Calculations on the (100) GdRuSi surface in P4/nmm (6.3-Å-thick slab) with DFT-PBEsol yield an average distance from each atom to its closest neighbor of 2.545 Å, a distance between the top and bottom atomic planes of the slab of 4.411 Å and a smallest interatomic separation of 2.390 Å. With r²SCAN0, we obtain for a neutral missing aluminum atom (v_Al) (site 2 of 4) in Ga4Al4N7P in Cm (supercell of 32 atoms) (remark: doubtful: a label or description may not fit the structure that was computed) a calculated widest band gap in the vicinity of the Fermi level of 0.757 eV, a net μ_spin per cell of 1 μB and a maximum local spin moment of 0.541 μB. With DFT-PBEsol, we obtain for LuY2Fe6Co3 in R-3m a DOS within ~0.4 eV of E_F of 1.104 states/eV per atom, a spin polarization P close to the Fermi level of -35.68 %, a maximum local spin moment of 2.084 μB and an energy relative to the composition-weighted average of LuY2Fe9 and LuY2Co9 in their R-3m forms of 6.320 meV/atom. With DFT-PBEsol, we obtain for the (001) B1 sodium hydride surface (11.9-Å-thick slab) a calculated minimum direct band gap of 4.030 eV. Calculations on the (010) Cu6Zn5Al surface in Cmmm (18.9-Å-thick slab) with HSE12s (remark: doubtful: it includes the strain energy of another functional's geometry) yield a surface energy γ of 1.19 J/m². Calculations on RbTlZn2Sb2 in P-3m1 with DFT-PBEsol yield a mean atomic volume of 30.2 Å3/atom. Calculations on Sc2FePt in P4/mmm with PET-OMat-S (machine-learned potential) yield an E_form of -0.68 eV atom⁻¹. With DFT (LDA), we obtain for iodine on the selenium site (I_Se) (site 4 of 4) in InGa2TeSe2 in P1 (1 in every 12 substituted) (remark: doubtful: it includes the strain energy of another functional's geometry) a substitutional energy of 0.82 eV. With SevenNet-l3i5 (machine-learned potential), we obtain for the (100) LaNiRuGe2 surface in I-4m2 (10.2-Å-thick slab) a surface energy γ of 1.13 J/m². Calculations on a neutral N interstitial in Sc2GaAlN4 in I-4 (32-atom cell) with GAM yield a calculated widest band gap in the vicinity of the Fermi level of 1.022 eV and a calculated HOMO-LUMO energy gap ΔE_HL of 0.381 eV. As measured, AgAlTe2 (I-42d) has a band gap of 2.27 eV (chalcopyrite, 300 K). Calculations on chalcopyrite silver aluminum ditelluride with DFT-r2SCAN yield a calculated widest band gap in the vicinity of the Fermi level of 1.715 eV and a calculated HOMO-LUMO energy gap ΔE_HL of 1.715 eV. With PET-MAD-S 1.6 (machine-learned potential), we obtain for ordered ZnSe0.2Te0.8 in I-4m2 (remark: without LO-TO splitting) a highest Γ-point phonon frequency of 211 cm^-1. Calculations on Y2Ni4ZnAs3 in P-4m2 with TASK yield a DOS within ~0.4 eV of E_F of 0.496 states/eV per atom. With DFT-PBEsol, we obtain for a neutral ruthenium-on-germanium antisite defect (Ru_Ge) (site 1 of 2) in BaLaRu2Ge2 in P4mm (24-atom supercell, elemental reference states) a defect formation enthalpy ΔH_f of 2.97 eV. With DFT-PBEsol, we obtain for the (11-20) surface of Hf2InC in R3m (4.9 Å film) a work function of 3.72 eV. Calculations on Mg2AuAl in Fmmm with PET-MAD-S 1.6 (machine-learned potential) yield an energy relative to the composition-weighted average of Mg3Al and Au3Al in their I4/mmm forms of -243.4 meV/atom. Calculations on the (110) surface of CoPt8 in I4/mmm (17.5 Å film) with DFT-HSE06 yield a magnetic moment of 0.55 Bohr magnetons per atom. Calculations on gallium on the indium site (Ga_In) in Sr3InO in Pm-3m (1 in every 8 substituted) with AM05 yield a DOS within ~0.4 eV of E_F of 0.639 states/eV per atom. With r²SCAN+D3(BJ), we obtain for Lu2SnCl2 in P-3m1 a unit-cell edge length a of 4.103 Å, a lattice constant c of 9.151 Å, a calculated density of 6.715 g/cm3, an average distance from each atom to its closest neighbor of 2.815 Å and a mean spacing of neighbouring layers of 9.151 Å. Calculations on CaLa2Pt2 in P4/mbm with DFT-PBEsol (remark: without LO-TO splitting) yield a highest Γ-point phonon frequency of 193 cm^-1. Calculations on a neutral Ga vacancy (site 2 of 3) in Ba4Ga3Ge in Pmm2 (32-atom cell) with DFT-r2SCAN yield a DOS within ~0.4 eV of E_F of 0.809 states/eV per atom. With DFT-PBEsol, we obtain for HfTaPt2Si2 in Pmn21 a mean atomic volume of 15.3 Å3/atom. With r²SCAN+D3(BJ)-ATM, we obtain for a neutral Nb vacancy (site 1 of 3) in Nb3Mo5CN7 in Pm (32-atom cell, from the pure elements) (remark: doubtful: it includes the strain energy of another functional's geometry) a defect formation enthalpy ΔH_f of 2.26 eV. Calculations on the (10-10) surface of LaAgAl4Ge2 in R-3m (6.1 Å film) with DFT (LDA) yield a work function of 4.04 eV. Calculations on ordered ScBiTe0.25Se0.75 in I4mm with DFT-HSE06 yield a calculated E_g of 0.00 eV. Calculations on the (11-20) Sc2InS surface in R-3m (3.5-Å-thick slab) with DFT-r2SCAN yield a work function of 3.53 eV. With DFT-r2SCAN, we obtain for Se substituting for Te (site 1 of 5) in Mg2Cd2ZnTe5 in Cm (1 in 15) a substitutional energy of -0.64 eV. Calculations on tellurium on the sulfur site (Te_S) (site 6 of 7) in Ag4CdGe2S7 in Cc (1 in every 14 substituted) with PET-OMat-S (machine-learned potential) yield a substitutional energy of 0.46 eV. Calculations on the (100) ScAlGe surface in P4/nmm (11.6-Å-thick slab) with HISS yield a work function of 3.95 eV. Calculations on tungsten on the palladium site (W_Pd) in B2 PdAl (1 in every 16 substituted) with rev-vdW-DF2 (remark: doubtful: it includes the strain energy of another functional's geometry) yield a substitutional energy of 2.35 eV. With DFT-HSE06, we obtain for vanadium on the niobium site (site 2 of 2) in NbIr in Pmma (1 in every 12 substituted) a DOS within ~0.4 eV of E_F of 0.658 states/eV per atom. Calculations on Sc6TeS4 in C2/m with DFT-r2SCAN yield a Debye temperature Θ_D from the average sound velocity of 437.9 K.